- MgLu2IrO6 (R-3): r²SCAN+rVV10 formation energy per atom -2.7 eV/atom
- CsAuC2 (P42/mmc, No. 131): LDA (remark: doubtful: it includes the strain energy of another functional's geometry) formation energy per atom 0.3 eV/atom
- Mo3SSe4Te (Cm, No. 8): optB86b-vdW (remark: doubtful: it includes the strain energy of another functional's geometry) formation energy per atom -0.7 eV/atom
- Pb3HgSeTe3 (Amm2, No. 38): r2SCAN formation energy per atom -0.4 eV/atom
- MgTaZn2 (Fm-3m, No. 225): r2SCAN formation energy per atom 0.2 eV/atom
- Sc6GaN7 (Immm, No. 71): r2SCAN formation energy per atom -1.9 eV/atom
- Rb2VMnF6 (Fm-3m, No. 225): PBEsol formation energy per atom -2.5 eV/atom
- LaCuP2 (I-4m2, No. 119): r²SCAN-L formation energy per atom -1.0 eV/atom